Simulation summary

crystal, method, Nb-C distance (reacting bond in the first reactant) [Å], Nb-C Mayer bond order (reacting bond in the first reactant), Hirshfeld charge on the Nb in the first reactant [e], H-Si distance (reacting bond in the second reactant) [Å], H-Si Mayer bond order (reacting bond in the second reactant)
gas-phase silylation NbCp(CO)4 + SiH4 → Nb(SiH3)(CO)4 + CpH, ωB97X-D3(BJ), 2.38, 1.92, 0.33, 1.48, 0.96